{"formula": "fluorine-doped 2H-WS2 (P63/mmc) at a doping level of 3.7×10²⁰ atoms/cm³ (1% S-site substitution)", "case": "bulk layered crystal, periodic array of neutral dopants, at the undoped r2SCAN+rVV10 lattice, site symmetry m, no spin-orbit coupling", "xc": "LAK on r²SCAN+rVV10 geometries", "remark": "not checked against measurements; another form is close in energy, and other methods may prefer it", "energy of the conduction valley at 0.25 of the way from K to H relative to the band edge (undoped host) [eV]": 0.164, "change on doping in the energy of the conduction valley at 0.25 of the way from K to H relative to the band edge [eV]": 0.006}